Simulation summary

* BCl3 adsorbed on hydroxylated α-Al2O3(0001), with 5.1 terminal OH and 5.1 bridging OH per nm², coverage 0.73 per nm², intact: r²SCAN+rVV10 (remark: at best metastable, as a reacted form is lower in r2SCAN+rVV10) shortest bond from adsorbate B to surface O 1.52 Å, shortest hydrogen bond (O-H···Cl, from the surface's H to the acceptor) 2.18 Å, largest change in B-Cl bond length on adsorption 0.143 Å